{"compound": "α-cristobalite SiO2(101) surface with 4.9 single silanol groups per nm²", "system": "band of the O-H stretch of hydrogen-bonded OH bonded to Si (one mode per cell) at the reacting site before the step O-HfCl3* + H2Se → O-HfCl2(SeH)* + HCl (earlier: HfCl4 binds at O-H and loses Cl as HCl), supercell cross-section 1.6 nm²", "method": "HSE06-D3(BJ)", "remark": "such values missed their lab check in r2SCAN+rVV10", "harmonic vibrational wavenumber ν̃ [cm-1]": 3698}